Calculations on a surface Zn atom (bonded to 4 O; 0.8 Å below the adsorbate-free surface's top heavy atom) beside intact adsorbed MgCp2 on non-crystalline InGaZnO4 carrying 6.9 OH per nm² of surface (coverage 0.86 per nm²) with r²SCAN ΔSCF on r²SCAN+rVV10 geometries (remark: its lab check passed, but had no case like this; one small patch, and a learned potential made the glass; the surface is metastable, as it has a lower form; partly dissociated, with a bond stretched by over 18%; a bond of the surface opens) yield a Zn 2p3/2 core-level shift with respect to the substrate line of 0.34 eV, an initial-state Zn 2p3/2 chemical shift referenced to the substrate signal of 0.07 eV and a Zn 2p3/2 final-state shift vs. the substrate line of 0.27 eV.